Calculated properties

1. H2/γ-TiAl(110) (Al-terminated): rev-vdW-DF2 adsorption-induced change in zero-point energy 0.03 eV, net Bader charge of the adsorbate -0.02 e, work function shift on adsorption at 1 adsorbate per 1.37 nm² 0.00 eV, ω_max of the adsorbate (harmonic) 4265 cm-1
2. MoO2 adsorbate on Mo3Si(110), Si-terminated: rev-vdW-DF2 adsorption-induced change in zero-point energy 0.05 eV, net Bader charge of the adsorbate -1.47 e, work function shift on adsorption at 1 adsorbate per 1.35 nm² 0.20 eV, ω_max of the adsorbate (harmonic) 619 cm-1
3. CH3Cl adsorbed on Rh(111): rev-vdW-DF2 adsorption-induced change in zero-point energy 0.02 eV, net Bader charge of the adsorbate 0.07 e, work function shift on adsorption at 1 adsorbate per 1.01 nm² -0.83 eV, ω_max of the adsorbate (harmonic) 3079 cm-1
4. HF adsorbed on Al/Ir-terminated IrAl(110): rev-vdW-DF2 adsorption-induced change in zero-point energy 0.02 eV, net Bader charge of the adsorbate -0.16 e, work function shift on adsorption at 1 adsorbate per 1.02 nm² 0.01 eV, ω_max of the adsorbate (harmonic) 2921 cm-1
5. CH3NCH2 adsorbed on Mo(321): rev-vdW-DF2 adsorption-induced change in zero-point energy 0 eV, net Bader charge of the adsorbate -0.86 e, work function shift on adsorption at 1 adsorbate per 1.11 nm² -0.46 eV, ω_max of the adsorbate (harmonic) 3003 cm-1
6. MoF4 adsorbate on the Si termination of hexagonal MoSi2(10-11): rev-vdW-DF2 (remark: the surface itself rearranges) adsorption-induced change in zero-point energy 0.06 eV, net Bader charge of the adsorbate -1.82 e, work function shift on adsorption at 1 adsorbate per 1.07 nm² 0.20 eV, ω_max of the adsorbate (harmonic) 615 cm-1
7. CH3Cl/Ni(111): rev-vdW-DF2 adsorption-induced change in zero-point energy 0.02 eV, net Bader charge of the adsorbate 0.03 e, work function shift on adsorption at 1 adsorbate per 0.85 nm² -0.94 eV, ω_max of the adsorbate (harmonic) 3083 cm-1
8. N2/Ir(211): rev-vdW-DF2 adsorption-induced change in zero-point energy 0.06 eV, net Bader charge of the adsorbate -0.21 e, work function shift on adsorption at 1 adsorbate per 1.09 nm² 0.05 eV, ω_max of the adsorbate (harmonic) 2126 cm-1
9. cyclo[CH(SiCl3)CHCHCHCH] adsorbed on Ni/Si-terminated NiSi(010) (axes b < a < c): rev-vdW-DF2 adsorption-induced change in zero-point energy 0.02 eV, net Bader charge of the adsorbate -1.26 e, work function shift on adsorption at 1 adsorbate per 1.16 nm² -0.11 eV, ω_max of the adsorbate (harmonic) 3111 cm-1
10. adsorbed cyclo-CH2CH2CH2CH2CHCH on the (0001) surface of ruthenium: rev-vdW-DF2 adsorption-induced change in zero-point energy -0.08 eV, net Bader charge of the adsorbate -0.17 e, work function shift on adsorption at 1 adsorbate per 1.02 nm² -1.13 eV, ω_max of the adsorbate (harmonic) 2978 cm-1
11. CO adsorbed on Si-terminated C49-TiSi2(021) (axes a < c < b): rev-vdW-DF2 adsorption-induced change in zero-point energy 0.07 eV, net Bader charge of the adsorbate -0.38 e, work function shift on adsorption at 1 adsorbate per 1.36 nm² 0.09 eV, ω_max of the adsorbate (harmonic) 1936 cm-1
12. SiH2F2 adsorbed on Si-terminated ZrSi2(021) (axes c < a < b): rev-vdW-DF2 adsorption-induced change in zero-point energy 0.02 eV, net Bader charge of the adsorbate -0.12 e, work function shift on adsorption at 1 adsorbate per 0.92 nm² 0.26 eV, ω_max of the adsorbate (harmonic) 2241 cm-1
13. CH3OH on the Al/Co-terminated (110) surface of CoAl: rev-vdW-DF2 adsorption-induced change in zero-point energy 0.04 eV, net Bader charge of the adsorbate -0.11 e, work function shift on adsorption at 1 adsorbate per 0.91 nm² -0.92 eV, ω_max of the adsorbate (harmonic) 3474 cm-1
14. CH2NH adsorbate on NbSi2(10-12), Si-terminated: rev-vdW-DF2 adsorption-induced change in zero-point energy 0.08 eV, net Bader charge of the adsorbate -1.29 e, work function shift on adsorption at 1 adsorbate per 1.53 nm² -0.47 eV, ω_max of the adsorbate (harmonic) 3369 cm-1
15. HCHO on the Co/Si-terminated (100) surface of CoSi: rev-vdW-DF2 adsorption-induced change in zero-point energy 0.06 eV, net Bader charge of the adsorbate -0.93 e, work function shift on adsorption at 1 adsorbate per 1.17 nm² 0.01 eV, ω_max of the adsorbate (harmonic) 2993 cm-1
16. BH2OH adsorbed on W(110): rev-vdW-DF2 adsorption-induced change in zero-point energy 0.02 eV, net Bader charge of the adsorbate -0.70 e, work function shift on adsorption at 1 adsorbate per 1.14 nm² -0.38 eV, ω_max of the adsorbate (harmonic) 3586 cm-1
17. Ta(CH3)3Cl2 adsorbate on Al3Ta(110), Al-terminated: rev-vdW-DF2 (remark: an adsorbed state has a lower form, perhaps behind a barrier) adsorption-induced change in zero-point energy -0.01 eV, net Bader charge of the adsorbate -0.25 e, work function shift on adsorption at 1 adsorbate per 1.4 nm² -0.14 eV, ω_max of the adsorbate (harmonic) 3021 cm-1
18. NH3 on the Al/Sc-terminated (111) surface of Al3Sc: rev-vdW-DF2 adsorption-induced change in zero-point energy 0.09 eV, net Bader charge of the adsorbate 0.00 e, work function shift on adsorption at 1 adsorbate per 1.16 nm² -0.66 eV, ω_max of the adsorbate (harmonic) 3451 cm-1
19. Al(N(CH3)2)(CH3)2 adsorbed at the (110) face of Al3Ti with Al termination: rev-vdW-DF2 (remark: some starts fell apart, so it may be short-lived) adsorption-induced change in zero-point energy 0.04 eV, net Bader charge of the adsorbate -0.91 e, work function shift on adsorption at 1 adsorbate per 1.4 nm² -0.39 eV, ω_max of the adsorbate (harmonic) 3007 cm-1
20. MoI3 adsorbed on Mo/N-terminated β-Mo2N(001): rev-vdW-DF2 (remark: some starts fell apart, so it may be short-lived) adsorption-induced change in zero-point energy 0.02 eV, net Bader charge of the adsorbate -0.73 e, work function shift on adsorption at 1 adsorbate per 1.08 nm² 0.20 eV, ω_max of the adsorbate (harmonic) 279 cm-1
21. RhAl(110) slab, Al/Rh-terminated, with adsorbed atomic F: rev-vdW-DF2 adsorption-induced change in zero-point energy 0.04 eV, net Bader charge of the adsorbate -0.88 e, work function shift on adsorption at 1 adsorbate per 1.01 nm² 0.39 eV, ω_max of the adsorbate (harmonic) 551 cm-1
22. (CH3)3CNH2 adsorbed on Si-terminated tetragonal WSi2(112): rev-vdW-DF2 adsorption-induced change in zero-point energy 0.07 eV, net Bader charge of the adsorbate -0.01 e, work function shift on adsorption at 1 adsorbate per 1.24 nm² -1.19 eV, ω_max of the adsorbate (harmonic) 3316 cm-1
23. CH3C(CH2)CH3/θ-CuAl2(001) (Al-terminated): rev-vdW-DF2 adsorption-induced change in zero-point energy -0.01 eV, net Bader charge of the adsorbate -1.37 e, work function shift on adsorption at 1 adsorbate per 1.46 nm² -0.03 eV, ω_max of the adsorbate (harmonic) 2967 cm-1
24. SiH3N(CH3)2 adsorbed on Si-terminated PtSi(011) (axes b < a < c): rev-vdW-DF2 adsorption-induced change in zero-point energy 0.07 eV, net Bader charge of the adsorbate -0.01 e, work function shift on adsorption at 1 adsorbate per 1.58 nm² -0.96 eV, ω_max of the adsorbate (harmonic) 3028 cm-1
25. HCN on the Si/Ti-terminated (0001) surface of Ti5Si3: rev-vdW-DF2 (remark: the program warned about an electronic state) adsorption-induced change in zero-point energy 0.07 eV, net Bader charge of the adsorbate -1.84 e, work function shift on adsorption at 1 adsorbate per 1.44 nm² -0.09 eV, ω_max of the adsorbate (harmonic) 2979 cm-1
26. Al(N(CH3)2)2(acac) adsorbate on the (Al,Ni)-terminated NiAl(110) slab, acac: acetylacetonate: rev-vdW-DF2 adsorption-induced change in zero-point energy 0.06 eV, net Bader charge of the adsorbate -0.32 e, work function shift on adsorption at 1 adsorbate per 1.64 nm² -1.48 eV, ω_max of the adsorbate (harmonic) 3123 cm-1
27. SiCl3N(C(CH3)(NCH3))(CH3) adsorbed on Ru/Si-terminated CsCl-type RuSi(110): rev-vdW-DF2 (remark: an adsorbed state has a lower form, perhaps behind a barrier; a lower, chelated state may have been missed) adsorption-induced change in zero-point energy 0.02 eV, net Bader charge of the adsorbate 0.03 e, work function shift on adsorption at 1 adsorbate per 1.7 nm² -0.89 eV, ω_max of the adsorbate (harmonic) 3026 cm-1
28. SiCl2F2 adsorbate on CoSi2(111), Si-terminated: rev-vdW-DF2 adsorption-induced change in zero-point energy 0.02 eV, net Bader charge of the adsorbate -0.04 e, work function shift on adsorption at 1 adsorbate per 1.12 nm² 0.04 eV, ω_max of the adsorbate (harmonic) 943 cm-1